Computed values

formula	space group	theory	remark	cell volume per atom [Å³ per atom]
monoclinic Al1 As2 B2 Sb1	Cm	PET-OMAD-S (machine-learned potential)	doubtful: it relaxed to a cell whose proportions differ from the given one's by over 8%	18
rhombohedral Ba1 Ca1 O12 Sr2 Ti2 Zr2	R3m	rigid-ion Morse (force field)	-	13